Compound  Symmetry  System  Functional  Remark  C<sub>Q</sub>(⁵¹V) [MHz]
4H-SiC  P63mc  Be on Si's site next to vanadium (V, which isn't a vacancy) on Si's site, 4H polytype, charge 0, spin 1/2, on the hexagonal site of Si and the quasi-cubic site of Si, about C1 symmetry, nucleus: V with 4 C at 1.85 to 1.97 Å, part of the defect, 4.45 Å from the atom with the most spin  r2SCAN on HSE06 geometries  not checked against measurements  -3.72